crystal  space group  case  theory  remark  result
Fe6Co3SiGe2  C2/m  -  GGA-PBEsol  doubtful: it relaxed to a cell whose proportions differ from the given one's by over 8%  mean atomic volume 11.1 Å³ per atom
rhombohedral Hg4 Se3 Sn1 Te2  R3m, #160  -  TM  doubtful  electronic density of states near the Fermi level (within about 0.2 eV) 0.326 states/eV per atom
MoS3  Imma  -  HSEsol  -  mean atomic volume 18.4 Å³ per atom
tetragonal As1 La2 O2  I4/mmm, #139  in the Y2AsO2 lattice  r²SCAN  -  lowest zone-center optical phonon frequency (negative if imaginary) 129.4 1/cm